First-principles data

Task: estimate the r²SCAN result for Ca2AuGa3 [Fmmm].
Answer: CIE L* 84, CIELAB a* (+ red, − green) -5, colour coordinate b* 16 and chroma C* 17

Q: What does r²SCAN give for orthorhombic SiTi3 [Pmmn]?
A: The CIE L* is 79, the CIELAB a* (+ red, − green) is -1, the colour coordinate b* is 3 and the chroma C* is 4.

Task: estimate the r²SCAN result for V-phase AlSc2Si2.
Answer: CIE L* 78, CIELAB a* (+ red, − green) -1, colour coordinate b* -3 and chroma C* 3

Q: What does r²SCAN give for hexagonal BGaMo2 [P63/mmc]?
A: The CIE L* is 72, the CIELAB a* (+ red, − green) is 0.00, the colour coordinate b* is -1 and the chroma C* is 1.

Q: What does r²SCAN give for cubic Pb3Yb [Pm-3m]?
A: The CIE L* is 92, the CIELAB a* (+ red, − green) is 2, the colour coordinate b* is 2 and the chroma C* is 3.

Q: What does r²SCAN give for hexagonal BHf6Sb2 [P-62m]?
A: The CIE L* is 78, the CIELAB a* (+ red, − green) is -1, the colour coordinate b* is 7 and the chroma C* is 7.

Task: estimate the r²SCAN result for tetragonal BiInO6Sb [P42nm].
Answer: CIE L* 48, CIELAB a* (+ red, − green) -1, colour coordinate b* 7 and chroma C* 7

Q: What does r²SCAN give for La2Pd2Pt5Sb [P4/mbm]?
A: The CIE L* is 80, the CIELAB a* (+ red, − green) is -2, the colour coordinate b* is 5 and the chroma C* is 6.

Q: What does r²SCAN give for V6Mo5Si [Immm]?
A: The CIE L* is 81, the CIELAB a* (+ red, − green) is 2, the colour coordinate b* is 2 and the chroma C* is 3.

Q: What does r²SCAN give for tetragonal AlMgPd4Sc2 [P4/mmm]?
A: The CIE L* is 71, the CIELAB a* (+ red, − green) is 5, the colour coordinate b* is 10 and the chroma C* is 11.

Q: What does r²SCAN give for tetragonal Co4Ga3Ti [I4/mmm]?
A: The CIE L* is 76, the CIELAB a* (+ red, − green) is 0.00, the colour coordinate b* is -2 and the chroma C* is 2.

Q: What does r²SCAN give for TiFeGe [I4/mmm]?
A: The CIE L* is 77, the CIELAB a* (+ red, − green) is -1, the colour coordinate b* is 4 and the chroma C* is 4.

Q: What does r²SCAN give for tetragonal Ru4Sc5Y [P4/mmm]?
A: The CIE L* is 72, the CIELAB a* (+ red, − green) is -5, the colour coordinate b* is 1 and the chroma C* is 5.

Task: estimate the r²SCAN result for cubic BCRu6Sc2 [Fm-3m].
Answer: CIE L* 71, CIELAB a* (+ red, − green) 6, colour coordinate b* -12 and chroma C* 14

Q: What does r2SCAN+rVV10 give for PrSbTe [P4/nmm]?
A: The CIE L* is 62, the CIELAB a* (+ red, − green) is 6, the colour coordinate b* is -12 and the chroma C* is 14.

Task: estimate the r²SCAN result for BaAuZnGe2 [I-4m2].
Answer: CIE L* 76, CIELAB a* (+ red, − green) -1, colour coordinate b* -4 and chroma C* 4

Q: What does r²SCAN give for tetragonal In7Pd2Sc [I4/mmm]?
A: The CIE L* is 84, the CIELAB a* (+ red, − green) is 0.00, the colour coordinate b* is 0.00 and the chroma C* is 1.

Q: What does r²SCAN give for rhombohedral C3Hf4P [R-3m]?
A: The CIE L* is 69, the CIELAB a* (+ red, − green) is 1, the colour coordinate b* is -1 and the chroma C* is 1.

Q: What does r²SCAN give for tetragonal AlMg2Rh2 [P4/mbm]?
A: The CIE L* is 78, the CIELAB a* (+ red, − green) is -2, the colour coordinate b* is 4 and the chroma C* is 5.

Q: What does r²SCAN give for Zr4Co3In16 [P4/mmm]?
A: The CIE L* is 77, the CIELAB a* (+ red, − green) is 1, the colour coordinate b* is -2 and the chroma C* is 2.

Q: What does r²SCAN give for Ca2Pt3GeSi4 [P-4m2]?
A: The CIE L* is 79, the CIELAB a* (+ red, − green) is 0.00, the colour coordinate b* is 8 and the chroma C* is 8.

Q: What does r²SCAN give for tetragonal AgAl4Y2Zn3 [P-4m2]?
A: The CIE L* is 79, the CIELAB a* (+ red, − green) is -1, the colour coordinate b* is 0.00 and the chroma C* is 1.

Q: What does r2SCAN+rVV10 give for La4SnBi2Se [P2/m]?
A: The CIE L* is 65, the CIELAB a* (+ red, − green) is 0.00, the colour coordinate b* is -2 and the chroma C* is 2.

Task: estimate the r²SCAN result for tetragonal BBi2Nb4 [I4/m].
Answer: CIE L* 78, CIELAB a* (+ red, − green) 2, colour coordinate b* 3 and chroma C* 4

Task: estimate the r²SCAN result for Ir5In2B4 [Cm].
Answer: CIE L* 74, CIELAB a* (+ red, − green) -1, colour coordinate b* 0.00 and chroma C* 1

Q: What does r²SCAN give for orthorhombic CaNi6Zn6 [Immm]?
A: The CIE L* is 81, the CIELAB a* (+ red, − green) is 1, the colour coordinate b* is 9 and the chroma C* is 9.

Q: What does r²SCAN give for Fe3Al13 [R3c]?
A: The CIE L* is 78, the CIELAB a* (+ red, − green) is 2, the colour coordinate b* is 0.00 and the chroma C* is 2.

Task: estimate the r²SCAN result for A15 AuV3.
Answer: CIE L* 83, CIELAB a* (+ red, − green) -1, colour coordinate b* 2 and chroma C* 2

Task: estimate the r²SCAN result for monoclinic Hf6NNi2 [C2/m].
Answer: CIE L* 77, CIELAB a* (+ red, − green) 1, colour coordinate b* 5 and chroma C* 5

Q: What does r²SCAN give for ScZrNiZn [F-43m]?
A: The CIE L* is 71, the CIELAB a* (+ red, − green) is -4, the colour coordinate b* is -4 and the chroma C* is 6.

Q: What does r²SCAN give for orthorhombic Pd2ZnZr [Pmmn]?
A: The CIE L* is 77, the CIELAB a* (+ red, − green) is 0.00, the colour coordinate b* is 2 and the chroma C* is 2.

Q: What does r2SCAN+rVV10 give for tetragonal Ag3Ba2Bi4Zn [P-4m2]?
A: The CIE L* is 76, the CIELAB a* (+ red, − green) is -2, the colour coordinate b* is -3 and the chroma C* is 3.